DFT results

With optB88-vdW//rev-vdW-DF2, we obtain for the reaction MoO2Br2(g) + 3 SiH4(g) → Mo(s) + SiBr2(g) + 2 SiH3OH(g) + 2 H2(g) (remark: this method missed its lab check, putting depositions too far uphill) an electronic reaction energy of -0.67 eV, a reaction free energy with each gas at 1 bar (200 °C) of -1.28 eV, a reaction free energy with each gas at 1 bar (300 °C) of -1.44 eV and a reaction free energy with each gas at 1 bar (400 °C) of -1.60 eV.